crystal, case, method, spin population (Hirshfeld) of the terminal hydrogen attached to the central silicon, lowest Hirshfeld spin population among the CH3 ligands, highest Hirshfeld-integrated spin density on a single methyl ligand, Hirshfeld spin density on Cl
gaseous SiHMe2Cl⁺, "doublet, cation of: chlorodimethylsilane", ωB97X-D3(BJ), 0.03, 0.05, 0.64, 0.10